compound; system; method; remark; thermochemical threshold E_th(0 K) [eV]
the gas-phase dissociative electron attachment e⁻ + CH2FCl → CHFCl + H⁻; -; CCSD(T)//ωB97X-D3(BJ); not checked against measurements; 3.48
gas-phase dissociative ionization e⁻ + Ir(hfac)(C2H4)2 → Ir(hfac)(C2H4)⁺ + C2H4 + 2 e⁻; hfac: hexafluoroacetylacetonato; r2SCAN-D4//ωB97X-D3(BJ); not checked against measurements; 10.18
gas-phase DEA reaction IF₇ + e⁻ → IF₆⁻ + F; -; ωB97M-V//ωB97X-D3(BJ); "not checked against measurements; unsure, as CCSD(T) disagrees"; -3.69
gas-phase dissociative electron attachment e⁻ + HfCl2(NEt2) → HfCl2 + NEt2⁻; -; B2GP-PLYP-D3(BJ)//ωB97X-D3(BJ); "not checked against measurements; spin-contaminated"; 3.54
gas-phase dissociative ionization e⁻ + Mo(EtCp)(CO)2 → Mo(EtCp)(CO) + CO⁺ + 2 e⁻; -; B2GP-PLYP-D3(BJ)//ωB97X-D3(BJ); "not checked against measurements; spin-contaminated"; 16.23
gas-phase dissociative ionization e⁻ + HfMeF → HfF⁺ + CH3 + 2 e⁻; -; B2GP-PLYP-D3(BJ)//ωB97X-D3(BJ); "not checked against measurements; the spin-orbit correction may lower a closed shell slightly too much"; 10.05
the gas-phase dissociative electron attachment e⁻ + RuH2Cl2 → RuHCl2⁻ + H; -; r2SCAN-D4//ωB97X-D3(BJ); not checked against measurements; 0.21
gas-phase dissociative electron attachment e⁻ + thiophene → C4H3S⁻ (SMILES [c]1ccsc1) + H; -; PBE0-D3(BJ)//ωB97X-D3(BJ); not checked against measurements; 3.39
reaction InH₂(AsH₃)(g) + e⁻ → InH₂⁻(g) + AsH₃(g); -; ωB97M-V//ωB97X-D3(BJ); not checked against measurements; -1.13
the gas-phase dissociative electron attachment e⁻ + MeSO3H → CH3SO3 + H⁻; parent molecule: methanesulfonic acid; PBE0-D3(BJ)//ωB97X-D3(BJ); not checked against measurements; 3.77
the gas-phase dissociative ionization e⁻ + SnMe2(OH)2 → SnMe2(OH)⁺ + OH + 2 e⁻; -; B2GP-PLYP-D3(BJ)//ωB97X-D3(BJ); not checked against measurements; 10.62
the gas-phase ion-pair formation e⁻ + W(O)Me → WO⁺ + CH3⁻ + e⁻; -; B2GP-PLYP-D3(BJ)//ωB97X-D3(BJ); not checked against measurements; 10.56
gas-phase DEA reaction MoHF₃ + e⁻ → MoHF₂⁻ + F; -; B2GP-PLYP-D3(BJ)//ωB97X-D3(BJ); not checked against measurements; 3.87
gas-phase dissociative ionization e⁻ + NiCl2(NCMe) → NiCl(NCMe)⁺ + Cl + 2 e⁻; NCMe: acetonitrile; ωB97M-V//ωB97X-D3(BJ); not checked against measurements; 10.67
gas-phase DEA reaction MoFCl₄ + e⁻ → MoCl₄⁻ + F; -; ωB97M-V//ωB97X-D3(BJ); not checked against measurements; 0.28
gas-phase dissociative electron attachment e⁻ + TaCl(OEt) → Ta(OEt) + Cl⁻; -; ωB97M-V//ωB97X-D3(BJ); "not checked against measurements; a ground state's spin is unsure; spin-contaminated"; 1.84
gas-phase dissociative electron attachment e⁻ + MoCp2H2 → MoCp2H + H⁻; -; B2GP-PLYP-D3(BJ)//ωB97X-D3(BJ); not checked against measurements; 2.38
the gas-phase dissociative ionization e⁻ + tBuF → CH3CFCH3⁺ + CH3 + 2 e⁻; parent molecule: tert-butyl fluoride; ωB97M-V//ωB97X-D3(BJ); -; 10.80
gas-phase dissociative ionization e⁻ + GaCl2(OiPr) → GaCl(OiPr)⁺ + Cl + 2 e⁻; -; r2SCAN-D4//ωB97X-D3(BJ); not checked against measurements; 11.66
the gas-phase dissociative electron attachment e⁻ + BMe2(OSiMe3) → BMe2 + OSiMe3⁻; -; r2SCAN-D4//ωB97X-D3(BJ); not checked against measurements; 3.30
gas-phase dissociative ionization e⁻ + GeHMe3 → GeHMe2 + CH3⁺ + 2 e⁻; -; ωB97M-V//ωB97X-D3(BJ); not checked against measurements; 13.13
the gas-phase ion-pair formation e⁻ + RhCl → Rh⁺ + Cl⁻ + e⁻; -; PBE0-D3(BJ)//ωB97X-D3(BJ); "not checked against measurements; an atom's spin-orbit lowering may be too small"; 7.52
the gas-phase ion-pair formation e⁻ + MoH2F2 → MoH2F⁺ (rearranged) + F⁻ + e⁻; -; r2SCAN-D4//ωB97X-D3(BJ); "not checked against measurements; a ground state's spin is unsure"; 10.59
gas-phase dissociative ionization e⁻ + Ti(NMe2)(OH)2 → Ti(NMe2)(OH)⁺ + OH + 2 e⁻; -; B2GP-PLYP-D3(BJ)//ωB97X-D3(BJ); not checked against measurements; 11.41
gas-phase dissociative ionization e⁻ + SnCl(NMe2)2 → Sn(NMe2)2 + Cl⁺ + 2 e⁻; -; PBE0-D3(BJ)//ωB97X-D3(BJ); not checked against measurements; 15.37
gas-phase dissociative electron attachment e⁻ + SiMe(NH2) → Si(NH2)⁻ + CH3; -; B2GP-PLYP-D3(BJ)//ωB97X-D3(BJ); "not checked against measurements; a ground state's spin is unsure"; 3.07
gas-phase dissociative ionization e⁻ + MnMe(CO) → MnMe⁺ + CO + 2 e⁻; -; PBE0-D3(BJ)//ωB97X-D3(BJ); "not checked against measurements; a structure keeps a stray imaginary mode"; 7.48
the gas-phase dissociative ionization e⁻ + SnMe3Ph → SnMe2Ph⁺ + CH3 + 2 e⁻; -; ωB97M-V//ωB97X-D3(BJ); not checked against measurements; 9.07
gas-phase dissociative electron attachment e⁻ + SiH(OMe)2 → Si(OMe)2 + H⁻; -; B2GP-PLYP-D3(BJ)//ωB97X-D3(BJ); not checked against measurements; 1.19
gas-phase dissociative electron attachment e⁻ + BCl3(OMe2) → BCl2(OMe2)⁻ (as loosely held pieces) + Cl; -; B2GP-PLYP-D3(BJ)//ωB97X-D3(BJ); not checked against measurements; 2.58
gas-phase dissociative electron attachment e⁻ + 1,2,4,5-C6H2F4 → C6HF4⁻ (SMILES Fc1[c]c(F)c(F)cc1F) + H; parent molecule: 1,2,4,5-tetrafluorobenzene; r2SCAN-D4//ωB97X-D3(BJ); not checked against measurements; 2.03
gas-phase DEA reaction TeH(NCO) + e⁻ → Te(NCO)⁻ + H; -; r2SCAN-D4//ωB97X-D3(BJ); not checked against measurements; 0.19